At the GGA-PBEsol level, the band of the antisymmetric Si-H stretch of SiH3 bonded to Ge (2 modes per cell) at the reacting site after the step SiH3Cl(g) → SiH3* + Cl* (at the two atoms of one dimer (bare Ge and bare Ge)) on Si(001)-(2×1) slab with the remaining surface sites passivated by hydrogen (in-plane cell area of 2.4 nm²) (remark: the product may have lower forms) shows a harmonic wavenumber (intensity-weighted mean) of 2158 cm-1.

At the r²SCAN+rVV10 level, the band of the torsion of OH bonded to Hf (one mode per cell) at the reacting site before the step Hf-O-H* + SiH3(NiPr2) → Hf-O-SiH3* + HNiPr2 (earlier: HfCl4 binds at O-H and loses Cl as HCl, then H2O replaces the grafted group's Cl with OH, releasing HCl (three times)) on (101) surface of α-cristobalite SiO2 with 4.9 Q³ silanols/nm² (in-plane cell area of 1.6 nm²) (remark: such values missed their lab check in r2SCAN+rVV10; less sure, as it couples to atoms that were held) shows a harmonic wavenumber of 429 cm-1 and a harmonic wavenumber with D in place of H of 328 cm-1.